Simulation summary

[DFT (r2SCAN)] amorphous mixed oxide of indium, gallium and zinc in the atomic proportions 1:1:4, In atom (bonded to 5 O; 2.66 Å from the defect) at an O vacancy holding two H (charge +2; as one H on metal and a hydroxyl; the missing O was bonded to 1 In and 3 Zn; nearest metals Zn at 1.9 Å, Zn at 2.0 Å, Zn at 2.4 Å, In at 2.6 Å and Ga at 3.1 Å) (remark: such values missed their lab check, which had only other elements; a learned potential made the glass): quadrupole coupling C_Q of ¹¹⁵In = 155 MHz, field-gradient asymmetry η = 0.56
[r2SCAN+rVV10] Ge:ZrO2, tetragonal P42/nmc, 6.25% cation-site substitution, dopants ordered into adjacent cation planes in turn perpendicular to the polar-phase b axis, Zr30Ge2O64 supercell, cell shape and volume relaxed to zero stress: density = 6.088 g/cm³, effective polar phonon frequency = 246 cm-1
[hybrid DFT (HSE06)] amorphous indium gallium zinc oxide (In:Ga:Zn = 5:1:6 in atomic ratio) with interstitial hydrogen, EF at CBM, ½H2 as reference state, 162-atom structure no. 3 (remark: a learned potential made the glass; the activation energy is too high, to judge by measurements): lowest formation energy plus long-range migration barrier (charge +1) = -0.12 eV
[DD-RSH-CAM] alpha-Sb2Te3, interstitial boron (remark: an unsure finite-size correction; a charge may not be stable; a lower state may be missing; spin-orbit coupling matters here, and is left out; this method missed its lab check): transition level above valence band (+3/+1) = 0.01 eV, transition level below conduction band (+3/+1) = 0.27 eV
[BEEF-vdW on rescaled rev-vdW-DF2 geometries] Ir(111) slab with a single Sn-for-Ir substitution at 2.2 Å depth (remark: the same calculation in rev-vdW-DF2 missed its lab check on pure metals): substitution energy (Sn taken from solid α-Sn, Ir returned to solid Ir) = 0.41 eV, segregation energy (from the like site 4.4 Å deep, negative if this site is favored) = -0.29 eV
[r2SCAN on HSE06 geometries] alpha-quartz SiO2 (No. 154), oxygen self-interstitial adjacent to interstitial hydrogen, charge 0, spin 1/2, about C1 symmetry, nucleus: O with 1 H at 0.98 Å and 1 Si at 1.95 Å, part of the defect and with the most spin: quadrupole coupling eQVzz/h of ¹⁷O = 10.2 MHz, net spin on the atom (in its Voronoi cell) = 0.660 electrons
[LDA on rescaled PBEsol geometries] Ti (P63/mmc), (01-16) surface, unreconstructed, vicinal to (0001) (remark: not checked against measurements): surface energy = 2.33 J/m²; vs expt.: Ti (phase not stated): mean surface energy 1.7 J/m² (high temperature, printed temperature unit doubtful)
[ωB97X-D3(BJ)] gaseous SiEtF3⁺, doublet, cation of: ethyltrifluorosilane: zero-point energy = 1.955 eV
[ωB97X-D3(BJ)] gaseous SnMe3(O2CH), name: (formato)trimethyltin: Sn-C distance (center to ligand) = 2.116 Å, shortest Sn-O distance (center to ligand) = 2.065 Å, longest Sn-O distance (center to ligand) = 2.849 Å, smallest C-Sn-C angle = 113 degrees, largest C-Sn-C angle = 118 degrees, smallest C-Sn-O angle = 81 degrees
[DFT (PBEsol)] Lu-doped layered hexagonal AlN (8.33% of cation sites, layers held flat), film constrained in plane to the (0001) net of the wurtzite phase, equibiaxial strain 0%, alloy modeled by one Al44Lu4N48 SQS (remark: the same calculation in HSE06 missed its lab check): calculated band gap (counting any defect levels) = 2.76 eV
[r2SCAN+rVV10] zinc-blende-type AlN alloyed with Ga at a cation fraction of 50%, zero stress, one Al24Ga24N48 special quasirandom structure (SQS): lattice constant a = 4.427 Å
[r2SCAN with spin–orbit coupling + Boltzmann transport with a constant mean free path] Ti3Rh2In3 (No. 189), geometry optimized at the r²SCAN level (remark: the same calculation in r2SCAN missed its lab check; a component's sign depends on the scattering that is assumed; so anisotropic that a polycrystal's value can lie far from the mean): ordinary weak-field Hall coefficient at 295 K (negative if electron-like) (field along a) = -1.96 ×10⁻¹⁰ m³/C, ordinary weak-field Hall coefficient at 295 K (negative if electron-like) (field along c) = -25.2 ×10⁻¹⁰ m³/C, ordinary weak-field Hall coefficient at 295 K (negative if electron-like) (averaged over directions) = -9.71 ×10⁻¹⁰ m³/C
[ωB97M-V without VV10//ωB97X-D3(BJ)] gaseous SnMe2(OMe), name: methoxodimethyltin (remark: not checked against measurements): mean static electronic polarizability = 13.4 Å³
[PW6B95-D3(BJ)//ωB97X-D3(BJ) (ωB97X-V for some structures)] prereaction complex for the ligand exchange MoOF4(g) + Al(CH3)2Cl(g) → MoOClF3(g) + Al(CH3)2F(g), calculated as a singlet (remark: not checked against measurements): enthalpy at 298 K relative to the separated reactants = -60.8 kJ/mol
[r2SCAN ΔSCF on r2SCAN+rVV10 geometries] pristine TiN (100) facet, C atom (bonded to 2 C and O, and to Ti of the surface) of intact adsorbed hexafluoroacetylacetone (enol), areal coverage of 0.86 per square nanometer (remark: not checked against measurements; at best metastable, as a reacted form is lower): core-level C 1s binding-energy shift (relative to C bonded to O and 2 C in gaseous Hhfac, 1.31, 1.36 and 1.52 Å from its heavy neighbours, after adding the adsorbate-free surface's work function) = -5.62 eV, initial-state part of the C 1s shift (relative to C bonded to O and 2 C in gaseous Hhfac, 1.31, 1.36 and 1.52 Å from its heavy neighbours, after adding the adsorbate-free surface's work function) = -3.25 eV, final-state (screening) part of the C 1s shift (relative to C bonded to O and 2 C in gaseous Hhfac, 1.31, 1.36 and 1.52 Å from its heavy neighbours, after adding the adsorbate-free surface's work function) = -2.37 eV
[r2SCAN+rVV10] HCl on the unhydroxylated, clean rutile SnO2(110) slab, coverage 0.78 per nm², reacted: split into Cl (on Sn) and H (on O), 1 Cl-H bond opened: shortest bond from adsorbate Cl to surface Sn = 2.40 Å, shortest bond from adsorbate H to surface O = 0.98 Å, shortest hydrogen bond (O-H···Cl, from the surface's H to the acceptor) = 2.35 Å
[RPBE//r2SCAN+rVV10] F-covered Ru(0001) at a coverage of 7.9 F atoms/nm², starting from the clean surface, reaction HF(g) → F(surface) + 1/2 H2(g), 0.76 nm² slab cell (remark: r2SCAN+rVV10 missed its lab check): mean reaction energy (from zero up to this coverage) = 0.03 eV
[r2SCAN+rVV10] bare Mo(110) surface, surface Mo atom (bonded to 10 Mo, and to O of the adsorbate; 0.1 Å above the adsorbate-free surface's top heavy atom; one of 3 alike) beside reacted CO2 (split into O (on Mo) and CO (on Mo)), areal coverage of 0.89 per square nanometer (remark: other products may be lower): shortest bond length Mo-Mo = 2.67 Å, longest bond length Mo-Mo = 3.16 Å, bond length Mo-O (to the adsorbate) = 2.03 Å
[HSE06 on r2SCAN geometries] Ga-Zn-O in the amorphous phase (Ga:Zn at. ratio 1:2), O atom (bonded to 2 Ga and 2 Zn; to 1 Ga and 2 Zn without the defect; 2.44 Å from the defect) at interstitial H (charge -1; as H on metal; nearest metals Ga at 1.6 Å, Zn at 1.8 Å, Zn at 2.8 Å, Ga at 2.9 Å and Ga at 2.9 Å) (remark: such values missed their lab check; a learned potential made the glass; usually not the lowest form at this charge): quadrupole coupling C_Q of ¹⁷O = 3.34 MHz
[PBE0-D3(BJ) on a saddle from the learned potential OrbMol-v2] the gas-phase oxidative addition TaHCp2 + H2 → TaH3Cp2 (remark: not checked against measurements; DFT didn't confirm this saddle; strong spin-orbit coupling is left out): transition-state electronic energy relative to the separated reactants (triplet path) = 254.4 kJ/mol
[ωB97M-V//ωB97X-D3(BJ)] dissociation of WOF4 into WOF3 and F in the gas phase (remark: not checked against measurements): bond dissociation energy at 0 K = 5.47 eV
[rev-vdW-DF2] breakup of surface-bound CH2NH2 into surface-bound CHNH2 and H fragments on (021)-oriented, Si-terminated C49 TiSi2 (crystal axes chosen so that a < c < b) (remark: not checked against measurements): reaction energy (each species adsorbed separately) = 0.47 eV
[DFT (PBEsol)] Lu-substituted anatase TiO2 with 2 Lu on the Ti sublattice and 1 vacancy on the O sublattice per 8 f.u., most stable of the configurations tested, unstressed, P1 space group, axes in the ideal anatase setting with a ≤ b (remark: not checked against measurements; the anatase cell is probably only metastable; the anatase cell is partly reconstructed; an anion lies between two sites, so this means little; includes local shifts around the defects): mean polar displacement of Ti along a = 0.045 Å, mean polar displacement of Ti along b = 0.000 Å, mean polar displacement of Ti along c = 0.057 Å, ionic polarization from formal charges = 14.6 μC/cm²
[B3LYP-D4/C-PCM with no outer waters] molecule of C7H6N2 in an aqueous environment, singlet, protonated at ring N; ligand, in any protonation state: benzimidazole: highest harmonic wavenumber = 3606 cm-1
[DFT (r2SCAN)] cubic Sc2O3, chromium on the scandium site, substitutional site 8a, coordination number 6 with O ligands, mean bond length at the site 2.12 Å: unpaired electrons (charge +3) = 0.0, unpaired electrons (charge +2) = 1, unpaired electrons (charge +1) = 2, unpaired electrons (charge 0) = 3, unpaired electrons (charge -1) = 4, local moment on the Cr atom (charge +2, in its PAW sphere) = 1.11 μB
[DFT (PBEsol)] C-segregated Ir(111)/TiN(001) coincidence interface, solute coverage 1 atom per 1.02 nm², 16:11 coincidence cell, 4.3° rotation, TiN strained 3.6% and 0.3% (remark: not checked against measurements; an idealized interface, with no sites tried inside the TiN): segregation energy from an interstitial site in bulk Ir (negative if bound) (most stable site) = -2.49 eV
[r2SCAN+rVV10] pristine Cu(111), reaction Hf(NMe2)4 → Hf(NMe2)3* + NMe2* (Hf(NMe2)4 = tetrakis(dimethylamido)hafnium) at a full inhibitor layer of thiophene (bound by thiophene → C4H3S* + ½ H2; 4.7 per nm²), less one molecule per cell,, in-plane cell area 1.48 nm² (remark: a surface atom is drawn up, over an unknown barrier; an unconfirmed saddle; the inhibitors move aside, over an unknown barrier): Bader charge of the reacting Cu atom at the transition state = 0.47 e, Bader charge of the reacting Hf atom at the transition state = 2.36 e, Bader charge of the reacting N atom at the transition state = -1.17 e
[optB88-vdW//rev-vdW-DF2] dissociation of adsorbed AlH(CH3)2 into adsorbed Al(CH3)2 and H on Al/Ni-terminated NiAl(110) with 12.8 preadsorbed Al atoms per nm², slab cell with a surface area of 0.94 nm² (remark: the same calculation in rev-vdW-DF2 missed its lab check on clean surfaces' barriers; the surface itself rearranges; the top lies below the separated reactants or products): activation barrier from the adsorbed reactant = 0.20 eV, energy of the transition state relative to the gas-phase reactant = -1.23 eV, energy of the transition state less that on the clean surface, both relative to the gas = 0.41 eV
[PBE0-D3(BJ)//ωB97X-D3(BJ)] Br-atom loss on electron ionization of gaseous CrBr2 (products: CrBr⁺ + Br + 2 e⁻) (remark: not checked against measurements): thermochemical threshold energy at 0 K = 11.42 eV
[DFT (PBEsol)] tetragonal (P42/nmc) Hf0.5Zr0.5O2 with Y on 6.25% of the cation sites and compensating vacancies on 1.56% of the O sites, clamped to the polar phase's (001) plane at 0% biaxial strain, in its own lowest orientation, one quasi-random Hf15Zr15Y2O63 cell (remark: not checked against measurements; the tetragonal cell is distorted, and is tetragonal only on average): shortest edge of the pseudocubic cell = 5.050 Å, middle edge of the pseudocubic cell = 5.088 Å, longest edge of the pseudocubic cell = 5.253 Å
[r2SCAN-D4//ωB97X-D3(BJ)] the gas-phase dissociative ionization e⁻ + Ge(NCO)4 → Ge(NCO)3 + NCO⁺ + 2 e⁻ (remark: not checked against measurements): thermochemical threshold energy at 0 K = 15.59 eV
[r2SCAN + dilute-defect thermodynamics] Al5W (No. 182), tungsten-on-aluminum antisite, Al(2d) site (remark: not checked against measurements): effective formation energy at low temperature (stoichiometric crystal) = 1.86 eV